Computed values

compound	system	functional	remark	lattice thermal conductivity at 300 K (perpendicular to c) [W/(m K)]	lattice thermal conductivity at 300 K (along c) [W/(m K)]
4H-SiC	Mo at the Si position (Mo_{Si}), 1×10²⁰ cm⁻³ neutral defects on silicon k sites in 4H, 2 unpaired spins each	r²SCAN + T-matrix and Boltzmann transport	this method missed its lab check; leaves out scattering by the defect's spin or reorientation	179	154